| compound | space group | functional | mean density of states in a window of roughly ±0.2 eV centred on EF [states/eV per atom] |
|---|---|---|---|
| zirconium molybdenum vanadium silicide ZrMo2VSi4 | #25 | r²SCAN+D3(BJ)+SOC | 0.565 |